DFT results

formula & symmetry & case & method & remark & result \\
\hline
PuGe3 & Pm-3m & silicon substitutional on germanium, 4.17% Si substitution & HISS & not the ground state; doubtful: the cells may be in different spin or electronic states, so their differences needn't come from the stated change & average DOS within approximately ±0.4 eV of the Fermi level 0.408 states/eV per atom; spin polarization P close to the Fermi level 0.32 %; net spin magnetic moment per cell 38.53 μB; maximum spin magnetic moment on a single atom 4.701 μB \\
NiAlS2 & I-42d & - & DFT (r2SCAN) & doubtful: the cell's symmetry or starting geometry may have kept it from a lower structure & average DOS within approximately ±0.4 eV of the Fermi level 0.434 states/eV per atom; spin polarization P close to the Fermi level -97.90 %; maximum spin magnetic moment on a single atom 0.880 μB \\
Sc5O2 & P-1 & - & hybrid DFT (HSE06) & - & average DOS within approximately ±0.4 eV of the Fermi level 0.685 states/eV per atom \\
In7As5Sb2 & C2/m & Se substituting for Sb, 1 in 4 & r2SCAN-L & - & average DOS within approximately ±0.4 eV of the Fermi level 0.459 states/eV per atom \\
HfZr2TaSe8 & C2/m & phosphorus substitutional on selenium (site 4 of 4), 1 out of 16 & HSE06+D3(BJ) & - & average DOS within approximately ±0.4 eV of the Fermi level 0.233 states/eV per atom \\
CuSn2Sb3 & Cc & Bi substituting for Sn (site 2 of 2), 1 in 12 & DFT (r2SCAN) & - & average DOS within approximately ±0.4 eV of the Fermi level 0.176 states/eV per atom \\
Pd3PtCd2 & P4/mmm & - & r2SCAN+SOC & - & average DOS within approximately ±0.4 eV of the Fermi level 0.646 states/eV per atom \\
In4N2PSb & Amm2 & tellurium substitutional on antimony, 1 out of 4 & hybrid DFT (HSE06) & - & average DOS within approximately ±0.4 eV of the Fermi level 0.094 states/eV per atom \\
Heusler MnCo2Si & - & scandium substitutional on cobalt, 1 out of 16 & OFR2 & - & average DOS within approximately ±0.4 eV of the Fermi level 0.305 states/eV per atom; net spin magnetic moment per cell 40 μB; maximum spin magnetic moment on a single atom 3.095 μB \\
La2Cr2C3 & C2/m & neutral interstitial nitrogen atom, calculated in a cell of 28 atoms & DFT-PBEsol & - & average DOS within approximately ±0.4 eV of the Fermi level 0.687 states/eV per atom \\
Ba3Nb2TiO9 & P-3m1 & neutral titanium-on-niobium antisite, calculated in a cell of 30 atoms & DFT-PBEsol & - & average DOS within approximately ±0.4 eV of the Fermi level 0.228 states/eV per atom \\
SrSi6 & Cmcm & aluminum substitutional on silicon (site 2 of 3), 1 out of 36 & DFT (r2SCAN) & - & average DOS within approximately ±0.4 eV of the Fermi level 0.258 states/eV per atom \\
SrMg5Zn2 & Immm & neutral vacant zinc site, calculated in a cell of 24 atoms & DFT (r2SCAN) & - & average DOS within approximately ±0.4 eV of the Fermi level 0.459 states/eV per atom \\
In7Sn3 & P6_3mc & magnesium substitutional on indium (6-fold site), 1 out of 28 & vdW-DF2 & - & average DOS within approximately ±0.4 eV of the Fermi level 0.610 states/eV per atom \\
Zr3Pt2PdAlIn2 & Amm2 & - & r2SCAN+rVV10 & - & average DOS within approximately ±0.4 eV of the Fermi level 0.362 states/eV per atom \\
A15 triniobium aluminide & - & - & hybrid DFT (HSE06) & - & average DOS within approximately ±0.4 eV of the Fermi level 0.951 states/eV per atom \\
Sn3Si2 & Imma & neutral Si vacancy (site 2 of 2), 30-atom cell & AM05 & - & average DOS within approximately ±0.4 eV of the Fermi level 0.284 states/eV per atom \\
Ca2Ag4ZnGa3 & C222 & - & DFT (r2SCAN) & - & average DOS within approximately ±0.4 eV of the Fermi level 0.441 states/eV per atom \\
Ti3AgCu4 & Pmm2 & - & hybrid DFT (HSE06) & - & average DOS within approximately ±0.4 eV of the Fermi level 0.538 states/eV per atom \\
Y2BiO2 & I4/mmm & hafnium substitutional on yttrium, 1 out of 10 & MVS & - & average DOS within approximately ±0.4 eV of the Fermi level 0.126 states/eV per atom \\
1T-NbS2 & P-3m1 & - & r2SCAN+rVV10 & - & average DOS within approximately ±0.4 eV of the Fermi level 0.518 states/eV per atom \\
Mn2Fe3Pd3Ni2 & P4mm & platinum substitutional on nickel (next to 4 Fe, 4 Mn and 4 Ni), 25% Pt substitution & DFT-PBEsol & not the ground state & average DOS within approximately ±0.4 eV of the Fermi level 0.891 states/eV per atom; spin polarization P close to the Fermi level -40.79 %; net spin magnetic moment per cell 36.43 μB; maximum spin magnetic moment on a single atom 3.714 μB \\
Fe6GaGe & P4/mmm & - & optB88-vdW & - & average DOS within approximately ±0.4 eV of the Fermi level 0.678 states/eV per atom; spin polarization P close to the Fermi level -47.34 %; maximum spin magnetic moment on a single atom 2.304 μB \\
Ca2Au2AsSb & P3m1 & neutral vacant calcium site (site 1 of 2), calculated in a cell of 24 atoms & hybrid DFT (HSE06) & - & average DOS within approximately ±0.4 eV of the Fermi level 0.192 states/eV per atom \\
YZnGa2 & P4/mmm & neutral gallium-on-zinc antisite, calculated in a cell of 32 atoms & hybrid DFT (HSE06) & - & average DOS within approximately ±0.4 eV of the Fermi level 0.270 states/eV per atom \\
Zr5RuSb3 & P6_3/mcm & lead substitutional on antimony, 1 out of 12 & DFT-PBEsol & - & average DOS within approximately ±0.4 eV of the Fermi level 0.711 states/eV per atom \\
Y5Ag2In & I4/mcm & - & DFT (LDA) & - & average DOS within approximately ±0.4 eV of the Fermi level 1.283 states/eV per atom \\
silver(II) sulphate (AgSO4) & P-1 & - & r2SCAN+D3(BJ) & - & average DOS within approximately ±0.4 eV of the Fermi level 0.316 states/eV per atom \\
Co3Si & P6_3/mmc & titanium substitutional on silicon, 1 out of 6 & DFT-PBEsol & - & average DOS within approximately ±0.4 eV of the Fermi level 1.346 states/eV per atom \\
W3P & C2 & arsenic substitutional on phosphorus, 1 out of 8 & DFT (LDA) & - & average DOS within approximately ±0.4 eV of the Fermi level 0.613 states/eV per atom \\
Ba3PdPt2Mn3Ga3 & Cm & - & hybrid DFT (HSE06) & - & average DOS within approximately ±0.4 eV of the Fermi level 0.374 states/eV per atom; spin polarization P close to the Fermi level 14.75 %; maximum spin magnetic moment on a single atom 4.282 μB \\
4Ha-niobium(IV) selenide & - & antimony substitutional on selenium (site 4 of 4), 1 out of 24 & BEEF-vdW & - & average DOS within approximately ±0.4 eV of the Fermi level 0.783 states/eV per atom \\